PtSSe (P21/m), sheet, 2 layers by PBE+D3(BJ) → mean NN distance 2.434 Å, separation of the outermost nuclei along the surface normal 7.550 Å, mean interlayer spacing ⟨d⟩ 4.915 Å
GeSiO4 (C2221), (110) surface, 15.0 Å film by PBEsol → mean NN distance 1.658 Å, vertical distance between the film's topmost and bottommost nuclei 13.81 Å, shortest nearest-neighbor distance 1.613 Å